Within hybrid DFT (HSE06), Li2UBr6 (No. 12) is found to have a calculated bandgap of 2.95 eV. Within r2SCAN+rVV10, La<sub>8</sub>P<sub>3</sub>Se<sub>4</sub>S (#166) is found to have an unscreened Drude plasma frequency ħω_p of 3.67 eV, a lowest principal unscreened plasma frequency of 3.35 eV, an energy of the lowest-lying plasmon of 1.70 eV, a width of the transparency window above the plasmon of 0.23 eV, a solar absorptance at zero transmittance of 54 % and a visible light transmittance of a 10 nm film of 79 %.